[r²SCAN+rVV10] Ga2SeS (P63mc): bulk modulus = 34 GPa